First-principles data

* Sc4Ir2Al (space group R-3m): r2SCAN meta-GGA Sc 3d partial density of states at the Fermi level per eV per Sc atom 0.55, Ir 5d partial density of states at the Fermi level per eV per Ir atom 0.15, Al 3p partial density of states at the Fermi level per eV per Al atom 0.47
* C2 Hf4 P1 Sb1 (space group P-6m2, hexagonal): r2SCAN meta-GGA Hf 5d partial density of states at the Fermi level per eV per Hf atom 0.54, C 2p partial density of states at the Fermi level per eV per C atom 0.14, Sb 5s partial density of states at the Fermi level per eV per Sb atom 0.046, Sb 5p partial density of states at the Fermi level per eV per Sb atom 1.00, P 3p partial density of states at the Fermi level per eV per P atom 0.15